Calculated properties

compound; case; functional; nearest molecule-to-inhibitor H-H distance [Å]; vertical position of the precursor's Mo atom relative to the topmost non-hydrogen atom of the unperturbed layer, positive above [Å]; sum of the Bader net atomic charges over the adsorbed molecule [e]
bare W(110) surface; "dicarbonyl(methylcyclopentadienyl)(nitrosyl)molybdenum adsorbed on a full inhibitor layer of butanethiol (bound by BuSH → C4H9S* + ½ H2; 6.1 per nm²), slab cell with a surface area of 1.48 nm²"; r2SCAN+rVV10; 2.29; 3.9; -0.08